DFT results

Task: estimate the DFT-LDA result for ordered Zr₀.₅Ti₀.₅O₂(1 0 0) surface in C2/m (18.2 Å film).
Answer: ionization potential 7.42 eV

Q: What does DFT (PBE) give for a Cl_Se center in CuCNSe in R3m (1 in 8) (remark: doubtful: the moment doesn't fit the electron count, so bands are partly filled on this k-mesh)?
A: The net spin moment of the cell is 0.635 μB and the largest spin moment on one atom is 0.076 μB.

Task: estimate the DFT (PBEsol) result for CaNi₂Si₂ in I4/mmm.
Answer: volume 14.9 Å³ per atom

Q: What does DFT-LDA give for the (001) surface of Au2AgSn in Cmcm (9.9 Å film) (remark: doubtful)?
A: The density of states within about 0.2 eV of the Fermi level is 0.339 states/eV per atom.